Task: estimate the r2SCAN result for a Sn_Zr center (6-fold site) in AlN2Zr3 (P63/mmc) (1 in 24) (remark: doubtful: the cell's symmetry or starting geometry may have kept it from a lower structure).
Answer: energy of substitution 7.3 eV

Task: estimate the PBEsol result for a neutral Ga vacancy (site 1 of 3) in Sr3Ag2Ga7 (C2/m) (36-atom cell).
Answer: near-Fermi-level density of states (DOS, window half-width ≈ 0.4 eV) 0.420 states/eV per atom